DFT results

compound; space group; case; functional; remark; trap level Et − Ev (4+/2+) [eV]; trap depth Ec − Et (4+/2+) [eV]; trap level Et − Ev (2+/2-) [eV]; trap depth Ec − Et (2+/2-) [eV]
La2MgGeO6; R-3; Mg vacancy; DD-RSH-CAM; further charges may be stable; 1.33; 5.77; 1.89; 5.21